{"formula": "CH3-functionalized a-SiO2 with 4.1 Si-CH3 sites per nm²", "case": "surface Si atom (bonded to 3 O and C; 1.6 Å below the surface's top heavy atom; one of 4 alike)", "xc": "r²SCAN ΔSCF on r²SCAN+rVV10 geometries", "remark": "its lab check passed, but had no case like this; one small patch, and a learned potential made the glass", "core-level Si 2p3/2 binding energy (from the vacuum level, calibrated to one measured line) [eV]": 107.43, "core-level Si 2p3/2 binding-energy shift (relative to the substrate's own line) [eV]": -0.66, "initial-state part of the Si 2p3/2 shift (relative to the substrate's own line) [eV]": -0.60, "final-state (screening) part of the Si 2p3/2 shift (relative to the substrate's own line) [eV]": -0.06}